First-principles data

Calculations on monoclinic Sn2HfGeN4 (space group Cm, monoclinic) (uniaxial [010] strain of +1%) with DFT (r2SCAN) yield a distance from germanium to the furthest atom in its first coordination sphere of 1.899 Å and a mean transverse strain ε_trans of -0.154 %.
Calculations on Sn3Pb2Si3 (space group Amm2) (at 1 GPa) with MACE-MPA-0 (machine-learned potential) yield a cell volume per atom of 30.0 Å3/atom.
Calculations on monoclinic Hf2TiS3Se2Te (space group Cm, monoclinic) with r2SCAN+D3(BJ) yield an electronic DOS in a window of about ±0.4 eV centered on the Fermi energy of 0.280 states/eV per atom, a frequency of the highest optical mode at Γ in the computed cell of 336.0 cm-1 and a mixing enthalpy with respect to Cm Hf3S3Se2Te and Cm Ti3S3Se2Te of 28.44 meV per atom.
Calculations on cubic MgZrRhAl intermetallic (space group F-43m, cubic) with hybrid DFT (HSE06) yield a cell volume per atom of 16.5 Å3/atom.
Calculations on trigonal VMn3Ge2C2 (space group P3m1, trigonal) with DFT (r2SCAN) yield an electronic DOS in a window of about ±0.2 eV centered on the Fermi energy of 0.313 states/eV per atom, a spin polarisation near the Fermi level of -47.49 % and a highest spin magnetic moment among all atomic sites of 2.385 μ_B.
Calculations on cubic YZrInGa intermetallic (space group F-43m, cubic) with r2SCAN+D3(BJ) yield an E_form of -0.42 eV/atom.
Calculations on monoclinic Na3La3S3Te2Se (space group Cm, monoclinic) with HISS yield a lowest ω_opt(Γ) (< 0 if imaginary) of 58.39 cm-1.
Calculations on monoclinic VPt2Se4Te2 (space group C2/m, monoclinic) with optPBE-vdW yield a net magnetization of 0.17 μB/atom.
Calculations on tetragonal Pb4CdTeSe4 (space group I4/m, tetragonal) with BEEF-vdW yield an E_form of -0.52 eV/atom.
Calculations on tetragonal SrCuPF (space group P4/nmm, tetragonal) (lattice fixed to that of SrCuAsF) with hybrid DFT (HSE06) yield a lowest ω_opt(Γ) (< 0 if imaginary) of 57.95 cm-1.
Calculations on trigonal TiVTaS6 (titanium vanadium tantalum sulfide) (space group P3m1, trigonal) with rVV10 yield a net magnetization of 0.11 μB/atom.
With DFT (PBEsol), we obtain for MgGeTe2 (space group R-3m) a unit-cell parameter a of 4.209 Å, a cell length c of 20.37 Å, a D_calc of 5.613 g/cm³ and an average nearest-neighbor distance ⟨d_NN⟩ of 2.963 Å.